Calculations on triclinic Ti₅V₃O₁₆ (space group P1) with BEEF-vdW (remark: doubtful: it includes the strain energy of another functional's geometry) yield a heat of formation of -2.78 eV per atom.

Calculations on Pd2MnTe4 (space group I41/amd) with DFT (PBEsol) yield a density of states N(E) averaged over approximately E_F ± 0.4 eV of 0.658 states/eV per atom, an electron spin polarization in an energy window around E_F of -11.80 % and a highest spin magnetic moment among all atomic sites of 3.023 Bohr magnetons.

With DFT (r2SCAN), we obtain for orthorhombic TaNb₂W₆Al₃ (space group Immm) (remark: doubtful: the cell and its end members may not have kept one structure) an alloy formation enthalpy from the Fm3̄m parent compounds TaW₂Al and NbW₂Al of -1.055 meV per atom.

Calculations on a (010)-oriented surface of orthorhombic Pd₅NiGeSi₂ (space group Amm2) (t_film = 16.9 Å) with r2SCAN+rVV10 yield a density of states N(E) averaged over approximately E_F ± 0.2 eV of 0.220 states/eV per atom.